Computed values

With LDA, we obtain for pyrite-type SiN₂ (+2.4% biaxial strain in the (001) plane, other dimensions held) a theoretical bandgap of 4.88 eV.
With HSE06, we obtain for CaHfGeO₅ (No. 15) a theoretical bandgap of 5.63 eV.
Calculations on Sc₂SiGeSe₆ (No. 146) with rVV10 yield a theoretical bandgap of 1.08 eV.
Calculations on MoIr3 (P63/mmc) (-0.75% biaxial strain in the (0001) plane) with r²SCAN yield a theoretical bandgap of 0.00 eV.
With evGW0@r2SCAN, we obtain for TiSi₂C₃ (No. 156) (at 15 GPa) a theoretical bandgap of 1.74 eV.
With HSE06, we obtain for TiV₂MoS₆ (No. 146) a theoretical bandgap of 0.00 eV.
Calculations on LaYIr₂B₂N₂ (No. 99) with HSE12s yield a theoretical bandgap of 0.00 eV.
With vdW-DF3-opt2, we obtain for BeZn₃Se₂Te₂ (No. 25) a theoretical bandgap of 1.22 eV.
Calculations on BaSrCrTaO₆ (No. 216) (at 6 GPa) with PBEsol+DMFT (remark: not the ground state) yield a theoretical bandgap of 2.90 eV.
With PBEsol, we obtain for AgGaSeTe (Cc) a theoretical bandgap of 0.22 eV.
Calculations on ScSbO₄ (No. 65) with vdW-DF3-opt2 yield a theoretical bandgap of 1.45 eV.
Calculations on B₃N₂As (No. 119) (at 5 GPa) with HSE06 yield a theoretical bandgap of 1.69 eV.
With HSE06+D3(BJ), we obtain for BeZnS₂ (No. 115) a theoretical bandgap of 4.08 eV.
Calculations on Y₂Pt₂Ni (No. 71) with HSE06 yield a theoretical bandgap of 0.00 eV.
Calculations on HfZrTi2N4 (Cmmm) with HSE06 yield a theoretical bandgap of 0.00 eV.
Calculations on Ta₅Mo (No. 123) with r2SCAN+rVV10 yield a theoretical bandgap of 0.00 eV.
With MN15, we obtain for In₃GaP₂Sb₂ (No. 5) (+2% biaxial strain in the (100) plane) a theoretical bandgap of 1.52 eV.
Calculations on Cd₄SSe₃ (No. 156) with HISS+SOC yield a theoretical bandgap of 1.86 eV.
Calculations on Li₂HgGeTe₄ (No. 121) with HSE06 yield a theoretical bandgap of 1.23 eV.
With HSE06, we obtain for Li3InAl2S6 (I-4) a theoretical bandgap of 4.26 eV.
With HSE06, we obtain for Y₃Li₂Ag (No. 123) a theoretical bandgap of 0.00 eV.
With r2SCAN+SOC, we obtain for Ti₃CuAl₂ (No. 156) a theoretical bandgap of 0.00 eV.
With r²SCAN, we obtain for MoPt₂ (No. 71) (-1.6% biaxial strain in the (100) plane) a theoretical bandgap of 0.00 eV.
Calculations on Co₅Ge (No. 38) with HSE06 yield a theoretical bandgap of 0.00 eV.